We ran RPBE on rescaled PBEsol geometries on the step edge parallel to [011] between (100) terraces of Pt (platinum) (Fm-3m) (vicinal model: unreconstructed (11 -1 1), single-height steps, terrace width = 15.2 Å) (remark: rough, as it depends on the slab's thickness; such dipoles came out smaller than the few measured ones) and found that its step dipole moment per repeat unit (positive when it reduces the work function) is 0.047 D.

We ran PBEsol on the non-close-packed step running along [11-2] on the (111) surface of Ni (nickel) (Fm-3m) (vicinal model: unreconstructed (132), single-height steps, terrace width = 4.9 Å) (remark: such dipoles came out smaller than the few measured ones) and found that its step dipole moment per repeat unit (positive when it reduces the work function) is 0.295 D.

We ran LDA on rescaled PBEsol geometries on the step edge parallel to [010] between (100) terraces of W (wolfram) (Im-3m) (vicinal model: unreconstructed (701), single-height steps, terrace width = 11.1 Å) (remark: rough, as it depends on the slab's thickness; such dipoles came out smaller than the few measured ones) and found that its step dipole moment per repeat unit (positive when it reduces the work function) is 0.026 D.